First-principles data

At the HSE06 level, Ge on Se's site in MgZn7Se8 (F-43m) (an ordered alloy, on the 16e site with 4 Zn neighbours at a mean 2.47 Å) (remark: a charge may not be stable; the host's gap may be too narrow) shows a transition level above valence band (+2/+1) of 0.61 eV, a transition level below conduction band (+2/+1) of 1.89 eV, a transition level above valence band (+1/0) of 0.76 eV and a transition level below conduction band (+1/0) of 1.73 eV.
According to rev-vdW-DF2//r2SCAN+rVV10, the etch step (*N)2(*NH)Si(NH2) + HF(g) → (*N)(*NH)SiF(NH2) + *NH (HF breaking the Si-N back bond (to *N)) on β-Si3N4(0001) terminated with 6.0 NH2/nm² and 6.0 NH/nm² (1.50 nm² cell) (remark: r2SCAN+rVV10 missed its lab check on barriers; a higher saddle may lie on the way) has a reverse barrier of 1.07 eV.
At the r2SCAN with semicore states level, an In atom (bonded to 7 O at 2.13 to 2.58 Å) in amorphous In-Ga-Zn oxide (In:Ga:Zn = 2:1:2) (defect-free, quenched sample 5) (remark: such values missed their lab check, which had only other elements; a learned potential made the glass) shows a quadrupole coupling C_Q of ¹¹⁵In of -108 MHz.
At the PBEsol on r2SCAN+rVV10 geometries level, a short-circuited Ir(111)/ZrO2(001)/Ir(111) capacitor with a polar Pca2_1 film (8 cation planes thick, fcc Ir strained to fit the film, abrupt single-domain model, polarization counted from cubic fluorite) (remark: not checked against measurements; the electrode is strained by up to 6.2%) shows an out-of-plane electric field in the film (negative if it opposes the polarization) of 0.0 MV/cm.
At the HSE06 ΔSCF on r2SCAN+rVV10 geometries level, a Cl atom (bonded to Si; accepting an H bond from O) of intact adsorbed Si2Cl6 on OH-terminated m-ZrO2(-111) (4.5 bridging OH nm⁻²) (coverage 0.75 per nm²) (remark: its lab check passed, but had no case like this; partly dissociated, with a bond stretched by over 18%; a bond of the surface opens) shows a core-level Cl 2p3/2 binding energy (from the vacuum level of the adsorbate-free surface, calibrated to one measured line) of 202.98 eV.
At the transition-state theory on HSE06-D3(BJ)//r2SCAN+rVV10 level, the reaction InMe3 → InMe2* + Me* (dissociative adsorption) on bare rutile TiO2(110) (1.15 nm² cell) (remark: r2SCAN+rVV10 missed its lab check on barriers; sensitive to the slab's thickness) shows a log10 of the rate constant of crossing the barrier in s⁻¹ (from the adsorbed state, 100 °C) of 11.1, a log10 of the rate constant of crossing the barrier in s⁻¹ (from the adsorbed state, 200 °C) of 11.4, a log10 of the rate constant of crossing the barrier in s⁻¹ (from the adsorbed state, 300 °C) of 11.7 and a log10 of the rate constant of crossing the barrier in s⁻¹ (from the adsorbed state, 400 °C) of 11.8.
According to rev-vdW-DF2, atomic O adsorbed on Rh(211) precovered with 5.6 O per nm² (1.78 nm² cell) (remark: the layer rearranges into a higher form than its reference, and a lower one may exist) has a shortest bond from adsorbate O to surface Rh of 1.93 Å.
At the PBEsol on rescaled r2SCAN geometries level, one O atom captured by the Si monovacancy in VSi2 (vanadium disilicide) (P6222, no. 180) (O next to 1 Si and 2 V, including the vacancy's formation, O taken from O2 gas, removed Si referred to the pure element) (remark: not checked against measurements) shows a solution energy (without zero-point energy) of 0.67 eV and a solution energy (with zero-point energy from r2SCAN) of 0.71 eV.
At the HSE06 level, Y on Al's site next to a vacancy of O in α-Al2O3 (R-3c) (net spin 0 μB at charge 0 and 1 μB at charge -1) (remark: such values missed their lab check) shows a relaxation energy (charge 0, from the geometry of charge -1) of 1.25 eV, a Huang Rhys factor (charge 0, from the geometry of charge -1) of 22, an effective phonon energy (charge 0, along the 0/-1 configuration coordinate) of 45 meV, a relaxation energy (charge -1, from the geometry of charge 0) of 1.27 eV, a Huang Rhys factor (charge -1, from the geometry of charge 0) of 22 and an effective phonon energy (charge -1, along the 0/-1 configuration coordinate) of 47 meV.
At the r2SCAN level, an O atom (bonded to 2 Ga and 2 Zn; 3.65 Å from the defect) at an O vacancy with one H 3.0 Å away (charge -1; as H on metal; the missing O was bonded to 1 In and 2 Zn; the metals nearest to the vacant site are In at 1.5 Å, Zn at 1.7 Å, Zn at 2.6 Å, Ga at 3.1 Å and Zn at 3.1 Å) in amorphous InGaZnO_x (In/Ga/Zn molar ratio 1/1/4) (remark: such values missed their lab check; a learned potential made the glass; metals trap two of the electrons, and in HSE06 such forms are almost never as stable as charge +1) shows a quadrupole coupling C_Q of ¹⁷O of -3.51 MHz and a field-gradient asymmetry η of 0.81.
According to r2SCAN, one extra Na atom in RhSi (rhodium silicide) (Pnma, no. 62) (having taken the site of one Si, which it pushed off) has a Bader charge of Na of 0.75 e, a magnetic moment of Na of 0 μB, a relaxation volume of 19.7 Å³, a shortest Na-Si distance of 2.39 Å and a shortest Na-Rh distance of 2.40 Å.
At the DD-r2SCAN level, Au on Si's site next to interstitial O in diamond cubic Si (Fd-3m) (net spin 0 μB at charge +1 and 1 μB at charge 0) (remark: such values missed their lab check) shows a relaxation energy (charge +1, from the geometry of charge 0) of 0.09 eV, a Huang Rhys factor (charge +1, from the geometry of charge 0) of 4.3, an effective phonon energy (charge +1, along the +1/0 configuration coordinate) of 20 meV, a relaxation energy (charge 0, from the geometry of charge +1) of 0.09 eV, a Huang Rhys factor (charge 0, from the geometry of charge +1) of 4.5 and an effective phonon energy (charge 0, along the +1/0 configuration coordinate) of 20 meV.
At the r2SCAN level, diffusion of zirconium atoms through the body-centred cubic molybdenum lattice (remark: this method missed its lab check) shows an activation energy including any defect formation of 4.34 eV.
At the HSE06 on r2SCAN geometries level, an O atom (neighbours In at 2.06 Å (which has 6 O), In at 2.10 Å (5 O), In at 2.31 Å (6 O); 3.85 Å from the defect) at an O vacancy holding one H (charge 0; as H on metal; the missing O was bonded to 1 In and 2 Ga; nearest metals Ga at 1.8 Å, Ga at 1.9 Å, In at 2.5 Å, In at 3.3 Å and Ga at 3.4 Å) in a-InGaO (In:Ga = 1:2) (remark: not checked against measurements; a learned potential made the glass; this form is never the stable one in HSE06) shows an isotropic ¹⁷O hyperfine coupling of -45.1 MHz, a principal ¹⁷O hyperfine value (smallest in size) of -34.1 MHz, a principal ¹⁷O hyperfine value (middle in size) of -34.3 MHz and a principal ¹⁷O hyperfine value (largest in size) of -66.8 MHz.
According to HSE06, a defect pair of substitutional In on the Hf site and substitutional Zr on the Hf site (InHf–ZrHf) in monoclinic hafnium oxide (P21/c, no. 14) (charge +1, spin 1, about C1 symmetry, nucleus: Zr with 7 O at 2.04 to 2.22 Å, part of the defect, 2.15 Å from the atom with the most spin) (remark: the sign means little, as η is near 1) has a quadrupole coupling eQVzz/h of ⁹¹Zr of -8.42 MHz and a field-gradient asymmetry η of 0.97.
According to DD-PBE0 on HSE06 geometries, Li on Ga's site in beta-Ga2O3 (C2/m) (charge -1, spin 1/2, on the Ga site with 4 O at a mean 1.84 Å, about Cs symmetry, nucleus: Ga with 4 O at 1.78 to 1.88 Å, 3.48 Å from the atom with the most spin, mean of 2 alike) (remark: the isotropic part lacks core polarization) has an isotropic ⁶⁹Ga hyperfine coupling a of -2.79 MHz and an axial ⁶⁹Ga hyperfine coupling b (A∥ = a + 2b) of 0.38 MHz.
At the PBEsol on r2SCAN+rVV10 geometries level, a shorted capacitor of wurtzite Al0.67Sc0.33N (0001) between Pt(111) electrodes (8 cation planes thick, ordered alloy with zigzag chains of the rarer cation, fcc Pt strained to fit the film, abrupt single-domain model, with Ti in place of the metal of the electrode's first plane at its top interface, polarized toward the top interface) (remark: the same calculation in HSE06 missed its lab check; an electrode reconstructed) shows an electron barrier (interface that the polarization points away from) of 1.41 eV, an electron barrier (interface that the polarization points toward) of 0.61 eV, a hole barrier (interface that the polarization points away from) of 1.19 eV and a hole barrier (interface that the polarization points toward) of 1.99 eV.
At the RPBE//r2SCAN+rVV10 level, the reaction AlMe2* → AlMe* + Me* (further dissociation; following AlMe3 → AlMe2* + Me*; the grafted Al is bonded to three Co of the surface) on bare Co(0001) (0.84 nm² cell) (remark: not checked against measurements) shows an activation barrier (largest rise from a minimum to a saddle) of 0.26 eV and a reverse barrier of 0.47 eV.
According to harmonic transition-state theory on r2SCAN+rVV10//rev-vdW-DF2, the elementary step *SiHCl3 → *SiCl3 + *H on Si-terminated C54-TiSi2(111) in the presence of 3.7 preadsorbed N(CH3)2 per nm² (1.36 nm² cell) (remark: the same calculation in rev-vdW-DF2 missed its lab check on clean surfaces' barriers; the barrier may be too high, as the path starts above the reactants' lowest state; the layer rearranges into a higher form than its reference, and a lower one may exist; DFT didn't follow the whole path; may be too fast, as any rise to the separated fragments isn't counted) has a log10 of the forward rate constant in s⁻¹ (200 °C) of -0.4, a log10 of the forward rate constant in s⁻¹ (300 °C) of 1.7, a log10 of the forward rate constant in s⁻¹ (400 °C) of 3.2 and a log10 of the reaction probability per collision from the gas (300 °C, if the layer doesn't block it) of -11.0.
At the r2SCAN with HSE06 band edges level, the Ta interstitial (Ta_i) in ordered Mg0.25Zn0.75Se (P-43m, no. 215) (an ordered alloy, in the growth that favours it most, with chemical potentials relative to the elements of -0.06 eV for Ta) (remark: a lower state may be missing; an unsure finite-size correction; not checked against measurements) shows a formation energy with Fermi level at valence band top (charge +5) of 0.28 eV, a formation energy with Fermi level at valence band top (charge +4) of 0.28 eV and a formation energy with Fermi level at valence band top (charge +3) of 0.33 eV.
According to HSE06, the Mo interstitial (Mo_i) in wurtzite gallium nitride (P63mc, no. 186) (charge +2, spin 1, about Cs symmetry, nucleus: N with 3 Ga at 1.93 to 1.96 Å and 1 Mo at 2.08 Å, 2.08 Å from the atom with the most spin) has an isotropic ¹⁴N hyperfine coupling a of 0.95 MHz, an axial ¹⁴N hyperfine coupling b (A∥ = a + 2b) of -1.90 MHz, a quadrupole coupling eQVzz/h of ¹⁴N of -1.38 MHz, a field-gradient asymmetry η of 0.21, a net spin on the atom (in its Voronoi cell) of 0.149 electrons and a net s spin on the atom (in its PAW sphere) of 0.002 electrons.
According to rev-vdW-DF2, the reaction AlH(CH3)2F* + RuF4* → Ru(CH3)F4* + AlH(CH3)F* on Al/Ru-terminated RuAl(110) (remark: this method missed its lab check; only an estimate, as no saddle converged) has an activation barrier from the separately adsorbed reactants of 1.07 eV.
According to LDA, polar Pca2₁ HfO2 with cation-site fractions of 3.12% Sr and 3.12% Mo (stress-free, one quasi-random Hf30SrMoO64 cell, single domain, axis 1 the long one and 3 along the polarization as counted from fluorite) (remark: not checked against measurements) has a piezoelectric constant e33 of -1.54 C/m², a piezoelectric constant e31 of -1.63 C/m², a piezoelectric constant e32 of -1.42 C/m², a piezoelectric constant e15 of -0.17 C/m² and a piezoelectric constant e24 of 0.76 C/m².
At the PBEsol on r2SCAN geometries level, Y migration by the vacancy mechanism in AuAl2 (Fm-3m) (on Al's site, paired with a vacancy of Al) (remark: the same calculation in r2SCAN missed its lab check; may not be converged with the cell's size) shows an activation energy of diffusion at a fixed vacancy concentration of 0.40 eV.
According to HSE06, an In vacancy near the Al2O3/As-terminated In0.5Ga0.5As(001) interface (8.4 Å into the In0.5Ga0.5As from interface 2, the lower As-terminated (001) face of In0.5Ga0.5As against Al2O3, at a site bonded to 4 As) (remark: one site in one model; the defect moves or rebonds away from this site) has a net spin moment (charge state 0) of 1 μB, a shortest distance across the vacancy, As-As (charge state 0) of 2.47 Å and a largest Hirshfeld spin of one atom, on Ga (charge state 0) of 0.18 μB.
According to harmonic transition-state theory on RPBE//rev-vdW-DF2, the reaction NiCp(NO)* → Ni(cyclo[CCHCHCHCH])(NO)* + H* on Ni/Si-terminated NiSi(111) precovered with 5.2 CH3 per nm² (1.16 nm² cell) (remark: the layer rearranges into a higher form than its reference, and a lower one may exist; an adsorbed state may be short-lived; the barrier may be too high, as the path starts above the reactants' lowest state; may be too fast, as any rise to the separated fragments isn't counted; the reactant is unbound in this method, so this means little) has a log10 of the forward rate constant in s⁻¹ (200 °C) of -4.6, a log10 of the forward rate constant in s⁻¹ (300 °C) of -1.5 and a log10 of the forward rate constant in s⁻¹ (400 °C) of 0.6.
At the PBEsol level, the band of the bend of OH bonded to Si (the lower in wavenumber of 2 such; one mode per cell) at the reacting site before the step O-Ru(C5H5)* + H2O + H2O → O-Ru(OH)* + CpH + H2O (earlier: RuCp2 binds at O-H and loses Cp as CpH) on low-cristobalite SiO2(101) (single-silanol coverage: 4.9 nm⁻²) (1.6 nm² cell) (remark: such values missed their lab check in r2SCAN+rVV10) shows a harmonic wavenumber of 1002 cm-1.
According to r2SCAN with HSE06 band edges, substitutional Bi on the Si site (BiSi) in zircon-type hafnium silicate (in the growth that favours it most, with chemical potentials relative to the elements of -1.72 eV for Bi and -7.1 eV for Si) (remark: an unsure finite-size correction; not converged with the cell's size; not checked against measurements) has a formation energy with Fermi level at valence band top (charge -5) of 33.59 eV.
At the DD-r2SCAN level, a defect pair of substitutional Zn on the In site and the H interstitial (Zn_In–H_i) in c-indium oxide (in its lowest form at each charge) (remark: the supercell may bias an open shell's anisotropy; not checked against measurements) shows a slope of the formation energy with tensile biaxial strain in the (001) plane (charge +1, Fermi level at the valence band top, minimum over orientations) of -33 meV/%, a slope of the formation energy with tensile biaxial strain in the (001) plane (charge +1, Fermi level at the valence band top, maximum over orientations) of 43 meV/%, a slope of the formation energy with tensile strain under uniaxial stress along [110] (charge +1, Fermi level at the valence band top, minimum over orientations) of -17 meV/% and a slope of the formation energy with tensile strain under uniaxial stress along [110] (charge +1, Fermi level at the valence band top, maximum over orientations) of 27 meV/%.
According to transition-state theory on PBEsol, a single Fe adatom at a B step (with a triangular microfacet) of Ti(0001) (remark: the same calculation in r2SCAN+rVV10 missed its lab check on barriers; the adatom is metastable, as it's lower once it enters or rearranges the surface; functionals disagree on its spin) has a rate per path of descending the step by a hop (25 °C) of 8.8e-10 s⁻¹, a rate per path of descending the step by a hop (100 °C) of 1.8e-05 s⁻¹, a rate per path of descending the step by a hop (250 °C) of 1.5 s⁻¹ and a rate per path of descending the step by a hop (400 °C) of 800 s⁻¹.
At the RPBE level, B diffusion along the coincidence interface of W(001) with TiN(001) (matched at 8:9 surface cells, rotated by 45°, TiN strained by -0.2% and -0.2%) (remark: the same calculation in r2SCAN missed its lab check; an idealized interface) shows a segregation energy from its most stable site in bulk W (negative if bound) of -3.80 eV.
According to r2SCAN, one He atom captured by the N monovacancy in Ta2N (ditantalum nitride) (P-31m, no. 162) (the lowest of the inequivalent N sites, He next to 3 Ta) (remark: rough, from a coarse k-mesh) has a relaxation volume of 2.6 Å³.